CsAlO2 (space group Fd-3m) by DFT (r2SCAN) → heat of formation -2.77 eV per atom
tantalum diantimonide (10-1)/rubidium hexachlorotellurate (111) interface by r2SCAN+rVV10 → shortest distance across the interface 3.58 Å, interfacial dipole energy 0.175 eV